[PBE+D3(BJ)] β-InSe, point defect Pb_In, 6.25% Pb: lattice constant a = 4.055 Å, lattice constant c = 16.86 Å, mean distance from the doped site to its 4 nearest neighbours = 2.864 Å, change in volume per atom = 1.702 %